Relaxed structures from a DFT study of As on Si's site next to C on Si's site in SiC (P63mc); 4H polytype, on the Si site with 4 C at 1.88 to 1.89 Å

They can include metastable forms, forms that only their symmetry keeps from distorting, and reference structures, such as a clean host or a free molecule. Many lattices were held, and may come from another functional. Learned potentials proposed many of the starting structures, and made any amorphous part.

A supercell with the defect (1 As, 81 C and 78 Si atoms, charge +1), relaxed in r2SCAN:
160
Lattice="-6.1558 10.6622 0 7.6948 -2.6655 -10.0772 -12.3116 -5.3311 0" pbc="T T T"
Si -6.15 -5.322 -10.075
Si -0.011 -5.347 -10.069
Si -7.693 -2.666 -10.075
Si 4.658 -2.664 -10.062
Si 1.544 -2.641 -10.069
Si 3.081 0.008 -10.076
Si -4.643 2.647 -10.066
Si -1.5 2.696 -10.061
Si 1.531 2.709 -10.068
As -3.023 5.323 -10.063
C 0.013 5.325 -10.066
Si 3.027 5.315 -10.07
Si 1.504 7.96 -10.068
C 0 5.332 -8.391
C -6.153 -5.327 -8.187
C -3.077 -5.334 -8.191
C -7.692 -2.666 -8.188
C -4.614 -2.663 -8.19
C -1.538 -2.666 -8.189
C 1.54 -2.665 -8.188
C 4.617 -2.662 -8.188
C -9.235 0 -8.191
C -6.159 0 -8.189
C -3.077 0.004 -8.19
C 0 -0.001 -8.19
C 3.078 0.001 -8.189
C -10.773 2.668 -8.189
C -7.697 2.665 -8.188
C -4.619 2.664 -8.184
C -1.539 2.663 -8.185
C 1.539 2.664 -8.189
C -6.153 5.33 -8.188
C -3.077 5.33 -8.143
Si -4.617 -6.219 -7.556
Si -3.08 -3.556 -7.561
Si -0.002 -3.553 -7.555
Si -6.152 -3.55 -7.555
Si -7.698 -0.89 -7.559
Si -4.617 -0.888 -7.558
Si -1.54 -0.887 -7.558
Si 1.538 -0.883 -7.553
Si 4.62 -0.88 -7.557
Si -9.236 1.776 -7.56
Si -6.163 1.773 -7.554
Si -3.079 1.774 -7.551
Si 0.004 1.772 -7.554
Si 3.08 1.78 -7.559
Si -7.7 4.44 -7.554
Si -1.5 4.438 -7.588
Si 1.527 4.449 -7.606
Si 0.004 7.093 -7.604
Si -4.64 4.428 -7.538
Si -3.078 7.136 -7.541
C -7.694 -6.219 -5.664
C -9.234 -3.553 -5.665
C -6.151 -3.55 -5.656
C -3.078 -3.555 -5.664
C -10.788 -0.882 -5.696
C -7.698 -0.888 -5.665
C -4.616 -0.887 -5.659
C -1.54 -0.888 -5.664
C 1.537 -0.889 -5.659
C -12.313 1.763 -5.695
C -9.233 1.778 -5.668
C -6.157 1.778 -5.661
C -3.078 1.777 -5.657
C -0.001 1.771 -5.661
C -10.77 4.444 -5.66
C -7.693 4.444 -5.659
C -4.619 4.444 -5.653
C -1.526 4.452 -5.69
C -6.155 7.107 -5.664
C -3.084 7.112 -5.658
Si -1.538 -2.666 -5.053
Si -9.241 0 -5.054
Si -10.774 2.662 -5.052
Si 1.537 2.669 -5.05
Si -6.154 -5.331 -5.042
Si -7.695 -2.664 -5.043
Si -4.609 -2.662 -5.036
Si -6.159 0.001 -5.043
Si -3.076 -0.003 -5.034
Si -0.002 -0.007 -5.03
Si 3.079 0.001 -5.039
Si -7.696 2.666 -5.04
Si -4.618 2.662 -5.032
Si -1.535 2.668 -5.047
Si -9.228 5.334 -5.034
Si -6.161 5.336 -5.026
Si -3.073 5.333 -5.044
Si 0.004 5.334 -5.045
Si -4.626 8.001 -5.027
Si -1.535 7.995 -5.048
C -9.234 -5.332 -3.151
C -10.772 -2.668 -3.156
C -12.31 0.002 -3.156
C -9.237 -0.003 -3.159
C -6.155 0 -3.152
C -13.853 2.665 -3.156
C -10.774 2.667 -3.156
C -7.696 2.665 -3.151
C -1.537 2.669 -3.156
C -12.311 5.331 -3.15
C -3.076 5.33 -3.155
C -7.691 7.995 -3.176
C -7.69 -2.666 -3.149
C -4.6 -2.663 -3.125
C -3.072 -0.009 -3.134
C -0.004 -0.014 -3.133
C -4.619 2.664 -3.143
C -9.222 5.34 -3.135
C -6.165 5.339 -3.131
C -4.631 7.998 -3.133
Si -10.776 -4.451 -2.522
Si -7.696 -4.445 -2.522
Si -12.308 -1.775 -2.523
Si -9.234 -1.779 -2.526
Si -6.151 -1.774 -2.545
Si -3.032 -1.791 -2.52
Si -13.849 0.888 -2.522
Si -10.771 0.89 -2.524
Si -7.697 0.887 -2.527
Si -4.613 0.884 -2.519
Si -1.534 0.894 -2.518
Si -15.398 3.553 -2.52
Si -12.314 3.551 -2.525
Si -9.23 3.558 -2.524
Si -6.16 3.558 -2.516
Si -3.076 3.554 -2.52
Si -10.771 6.211 -2.54
Si -4.615 6.218 -2.514
Si -7.692 6.258 -2.49
Si -6.188 8.865 -2.489
C -10.794 -4.475 -0.626
C -12.304 -1.773 -0.627
C -9.227 -1.785 -0.627
C -6.148 -1.763 -0.634
C -13.85 0.888 -0.627
C -10.764 0.899 -0.627
C -7.691 0.887 -0.628
C -4.599 0.867 -0.623
C -1.534 0.899 -0.623
C -15.429 3.55 -0.625
C -12.322 3.553 -0.627
C -9.219 3.585 -0.627
C -6.168 3.577 -0.623
C -3.075 3.555 -0.625
C -13.855 6.214 -0.624
C -10.776 6.182 -0.628
C -4.612 6.215 -0.621
C -7.695 6.416 -0.556
C -9.021 8.813 -0.571
C -6.331 8.785 -0.556
Si -10.78 -2.682 -0.002
Si -12.307 0.006 -0.002
Si -9.234 -0.001 0
Si -13.872 2.661 -0.001
Si -10.77 2.679 0
Si -7.693 2.671 0
Si -15.405 5.322 0.001
